Computed values

r²SCAN run on FrCa2Ta3O10 [P4/mmm] finished: average volume per atom = 15 Å³/atom